polar orthorhombic (Pca21) ZrO2 with Sr on 3.12% of the cation sites and Ta on 6.25% of the cation sites, stress-free, one quasi-random Zr29Ta2SrO64 cell, uniform polarization reversal with oxygen crossing the cation planes, through Pbcm; PBEsol (remark: not checked against measurements); polarisation switching barrier 128.4 meV per formula unit; ΔE(reversed − initial), same dopant site occupancy 0.2 meV per formula unit; P_sp (half the switching charge along c) 66.2 μC/cm2
amorphous InGaZnO4 with 6.9 OH per nm², band of the antisymmetric Si-O stretch of O bonded to Ga and Si (mixed with the Ga-O stretch of O bonded to Ga and Si; one mode per cell) at the reacting site after the step O-H* + O-SiH3* → (O)2SiH2* + H2 (earlier: SiH3(NiPr2) binds at O-H and loses NiPr2 as HNiPr2), 1.2 nm² cell; PBEsol (remark: not checked against measurements; one small patch, and a learned potential made the glass; the product may have lower forms); IR intensity per cell with the field normal to the surface 0.9 km/mol
step 1,3-cyclohexadiene* → cyclo[CH2CHCHCHCHCH]* + H* on Mo(110) bearing a precoverage of 10.7 CO per nm², 1.12 nm² cell, chd: 1,3-cyclohexadiene; RPBE//rev-vdW-DF2; activation energy (E_a) relative to the adsorbed reactant state 3.48 eV
amorphous In-Ga oxide (In:Ga = 1:2), O atom (bonded to 3 Ga; 2.88 Å from the defect) at an O vacancy holding one H (charge -1; as H on metal; the missing O was bonded to 3 Ga; nearest metals Ga at 1.9 Å, Ga at 2.1 Å, Ga at 2.4 Å, Ga at 2.7 Å and Ga at 3.4 Å); r²SCAN (remark: not checked against measurements; a learned potential made the glass; it may ionize in a larger cell; metals trap two of the electrons, and in HSE06 such forms are almost never as stable as charge +1; without the cell's charged background, about 0.2 eV higher per unit of positive charge; with the core hole its sign may differ); ΔE_B(O 1s, initial state) with respect to the pristine-film O average 0.18 eV; O 1s binding energy shift without final-state effects, relative to the same atom in the absence of the defect 0.30 eV
gaseous Ru(OH)4, name: tetrahydroxoruthenium; G0W0@ωB97X-D3(BJ)//ωB97X-D3(BJ) (remark: not checked against measurements); BE of occupied level 7 (levels counted from the highest, degeneracies grouped) 14.5 eV; BE of occupied level 8 (levels counted from the highest, degeneracies grouped) 15.8 eV; BE of occupied level 9 (levels counted from the highest, degeneracies grouped) 17.2 eV; BE of occupied level 10 (levels counted from the highest, degeneracies grouped) 17.6 eV; BE of occupied level 11 (levels counted from the highest, degeneracies grouped) 29.8 eV; BE of occupied level 12 (levels counted from the highest, degeneracies grouped) 30.8 eV
amorphous indium zinc oxide with an atomic In:Zn ratio of 5:1, O atom (bonded to 4 In; 2.98 Å from the defect) at an O vacancy holding one H (charge -1; as H on metal; the missing O was bonded to 4 In; nearest metals In at 2.0 Å, In at 2.2 Å, In at 2.3 Å, In at 2.4 Å and Zn at 3.3 Å); r²SCAN (remark: not checked against measurements; a learned potential made the glass; it may ionize in a larger cell; metals trap two of the electrons, and in HSE06 such forms are almost never as stable as charge +1; without the cell's charged background, about 0.2 eV higher per unit of positive charge; with the core hole its sign may differ); ΔE_B(O 1s, initial state) with respect to the pristine-film O average -0.11 eV; O 1s binding energy shift without final-state effects, relative to the same atom in the absence of the defect -0.08 eV
rutile titanium dioxide, v_O–Mg_Ti pair, charge -1, spin 1/2, about C1 symmetry, nucleus: Ti with 6 O at 1.88 to 2.02 Å, 2.93 Å from the atom with the most spin; PBEsol on HSE06 geometries (remark: hardly checked against measurements for such a metal; the orbital term is left out, and may be large); dipolar hyperfine constant T for ⁴⁷Ti (A∥ = a_iso + 2T) -1.34 MHz
hydroxylated wz-ZnO(0001) (5.6 μ-OH nm⁻²), surface Zn atom (bonded to 3 O, and to O of the adsorbate; 1.2 Å below the adsorbate-free surface's top heavy atom) beside the adsorbed product of the step O-InMe(dmp)* + H2O → O-In(OH)(dmp)* + CH4 (earlier: InMe2(dmp) binds at O-H and loses Me as CH4; dmp = 3-dimethylaminopropyl), coverage 0.92 per nm²; r2SCAN ΔSCF on r2SCAN+rVV10 geometries (remark: its lab check passed, but had no case like this; the slab has an unscreened polarization field; the slab's own field lowers the top's lines by roughly 0.2 eV against the substrate's; the product may have lower forms); ΔBE(Zn 2p3/2) vs. the substrate peak 0.06 eV; Zn 2p3/2 initial-state shift vs. the substrate line -0.20 eV
Al7BN8 (Cm, No. 8), point defect Ar_i, an ordered alloy; r²SCAN (remark: the spin is unsure; a lower state may be missing); N_unpaired (q = 0) 0.0; N_unpaired (q = -1) 1; N_unpaired (q = -2) 0.0; local magnetic moment on the Ar atom in charge state -1, within its PAW sphere 0.02 μB
amorphous InGaZnO_x (In/Ga/Zn molar ratio 1/3/2), Zn atom (bonded to 4 O; 2.79 Å from the defect) at interstitial H (charge -1; as H on metal; nearest metals Ga at 1.8 Å, Zn at 1.8 Å, Zn at 2.8 Å, In at 2.9 Å and Ga at 3.1 Å); r²SCAN (remark: such values missed their lab check; a learned potential made the glass; usually not the lowest form at this charge); nuclear quadrupole coupling constant C_Q of ⁶⁷Zn -16.4 MHz; asymmetry η_Q of the quadrupole coupling tensor 0.41
amorphous InGaZnO_x (In/Ga/Zn molar ratio 5/1/6), O atom (bonded to 1 In, 1 Ga and 2 Zn; 2.70 Å from the defect) at an O vacancy holding one H (charge +1; as H on metal; the missing O was bonded to 2 In and 2 Zn; nearest metals In at 1.8 Å, In at 2.1 Å, Zn at 2.4 Å, Zn at 2.7 Å and Zn at 2.9 Å); HSE06 on r2SCAN geometries (remark: such values missed their lab check; a learned potential made the glass; includes a lasting rearrangement of the glass); ¹⁷O QCC (C_Q) -2.65 MHz
HfO2 (Pca21), C on O's site next to Sc on Hf's site, charge +2, at a 3-fold site of O, C1 symmetry; r²SCAN; average distance between the defect C atom and 2 neighboring O atoms 1.405 angstrom; total spin magnetic moment 1 μB
one adsorbed Zr atom on an W(211) substrate; RPBE (remark: the same calculation in r2SCAN+rVV10 missed its lab check on metal adatoms); E_ads (vs. isolated atom, negative = bound) -6.515 eV
bilayer of WSiGeN4 (N-Si-N-W-N-Ge-N from the bottom) sliding from AbBcBbA BcCaCcB to AbBcBbA CaAbAaC stacking, sites lettered from the bottom, anions in capitals; LDA (remark: not checked against measurements); peak interlayer shear stress (out of AbBcBbA CaAbAaC stacking) 586 MPa
reaction SiH2Cl2* → SiH2Cl* + Cl* on Si-terminated NbSi2(10-12) precovered with 3.9 N(CH3)2 per nm², 1.53 nm² cell; harmonic transition-state theory on optB88-vdW//rev-vdW-DF2 (remark: the same calculation in rev-vdW-DF2 missed its lab check on clean surfaces' barriers; the surface itself rearranges; the barrier may be far too high, as the path may not begin at the reactant's lowest pose; the layer rearranges into a higher form than its reference, and a lower one may exist; getting through the layer probably has a higher barrier; the saddle is mainly another motion than the bond's breaking; further bonds break past the saddle); log10(k_rev/s⁻¹) at 300 °C, per site at unit coverages 2.6
AlN (wurtzite), Sr content 4.17% and Zr content 4.17% of cation sites, stress-free, one quasi-random Al44Sr2Zr2N48 cell, uniform polarization reversal through the layered hexagonal structure; r2SCAN+rVV10; average volume per cation in the transition-state structure 20.66 Å^3; (c/a)_TS 1.283; calculated bandgap (at the transition state) 2.68 eV
ordered PbZr0.5Ti0.5O3 (R3m, No. 160), point defect Ba_Zr; HSE06 (remark: this charge state isn't settled); nearest-neighbour Ba–O distance, charge state +2 2.43 angstrom; Ba displacement from the ideal lattice site, charge state +2 0.76 angstrom; nearest-neighbour Ba–O distance, charge state +1 2.51 angstrom; Ba displacement from the ideal lattice site, charge state +1 0.85 angstrom; nearest-neighbour Ba–O distance, charge state 0 2.51 angstrom; Ba displacement from the ideal lattice site, charge state 0 0.84 angstrom
(0001) face of beta-Si3N4 bearing 6.0 fluorine atoms and 6.0 NH groups per square nanometer, etch step (*N)2SiF2 + HF(g) + H2O(g) → (*N)SiF3 + *NH + H2O(g) (HF breaking the Si-N back bond, with H2O as the proton's relay; once the site has reacted with 1 HF; the site also has a dative bond to *NH2), 1.50 nm² cell; r2SCAN+rVV10; change in the slab's outward dipole per simulation cell on going from the unreacted surface to the saddle point -0.21 e Å
gas-phase protolysis Ti(N(CH3)2)2Cl2 + CH3OH → Ti(N(CH3)2)2(CH3O)Cl + HCl; PBE0-D3(BJ)//ωB97X-D3(BJ) (remark: the same calculation in ωB97M-V missed its lab check on activation energies; the saddle lies below the separated products); Δ‡H at 298 K (singlet PES, referenced to separated reactants) 8.7 kJ/mol
amorphous InGaZnO_x (In/Ga/Zn molar ratio 1/3/6), Ga atom (bonded to 4 O; 3.74 Å from the defect) at interstitial H (charge +1; as a hydroxyl; nearest metals Zn at 2.4 Å, Zn at 2.4 Å, Zn at 2.6 Å, Ga at 2.8 Å and Zn at 2.8 Å); HSE06 on r2SCAN geometries (remark: such values missed their lab check; a learned potential made the glass; includes a lasting rearrangement of the glass); gallium-71 quadrupolar coupling C_Q -12.2 MHz
wurtzite AlN (P63mc), B on Al's site next to Hf on Al's site, charge +1, C1 symmetry, local vibrational mode: the highest of 2, mainly a stretch of N-B, in a phonon gap; RPBE at r2SCAN's lattice (remark: its lab check passed, but had no case like this); ω_harm 620 cm-1
AlTi2C (P6_3/mmc, No. 194), Cl_i diffusion; r²SCAN (remark: not checked against measurements; a lower path may have been missed); classical (001) in-plane migration barrier (no ZPE) 1.12 eV; zero-point-corrected activation energy for migration in the (001) plane 1.10 eV
amorphous InGaZnO_x (In/Ga/Zn molar ratio 3/1/1), Ga atom (bonded to 5 O; 3.40 Å from the defect) at interstitial H (charge +1; as a hydroxyl; nearest metals Zn at 2.2 Å, In at 2.4 Å, In at 2.6 Å, Ga at 2.6 Å and In at 2.9 Å); r²SCAN (remark: not checked against measurements; a learned potential made the glass; without the cell's charged background, about 0.2 eV higher per unit of positive charge; with the core hole its sign may differ); ΔE_B(Ga 1s, initial state) with respect to the pristine-film Ga average 0.18 eV; Ga 1s binding energy shift without final-state effects, relative to the same atom in the absence of the defect 0.09 eV
clean (110) surface of GaSb, neutral O atom on Sb's site, 1.58 nm² cell; r2SCAN+rVV10 (remark: includes a rearrangement of the surface; the dopant has lost some of that site's bonds); net Bader charge on the O atom in the second atomic layer -1.30 e; net atomic charge of O from Bader analysis, third layer -1.29 e; q_Bader(O), fourth atomic layer -1.29 e; net atomic charge of O from Bader analysis, sixth layer -1.29 e